* Hf5MoFe4 (P4/mmm), (110) surface, 8.8 Å film: DFT-HSE06 calculated band gap 0.0 eV